DFT results

With HSE06, we obtain for Hf4CO3 (Pm-3m) (remark: without LO-TO splitting) a highest zone-center phonon of 570 cm⁻¹.
Calculations on the Mg-Pd-Zn compound MgPd2Zn3 (P6/mmm) with mBEEF yield a volume of 15.8 Å³ per atom.
With r2SCAN, we obtain for BaY2S2Se2 (Cccm) a formation energy of -2.15 eV per atom.
With optB88-vdW, we obtain for SnC (P3m1) (+1.6% biaxial strain in the (0001) plane) (remark: doubtful: the pseudopotential, basis or grid may have caused an error) a computed smallest direct gap of 1.409 eV.